Computed values

Calculations on CuAu-ordered AlGaN2 in P-4m2 with HSE (remark: doubtful: it includes the strain energy of another functional's geometry) yield a mixing energy relative to GaN and AlN in the F-43m structure of 0.970 meV/atom.
With LDA, we obtain for Al3GaN4 in P-43m a mixing energy relative to GaN and AlN in the F-43m structure of 1.045 meV/atom.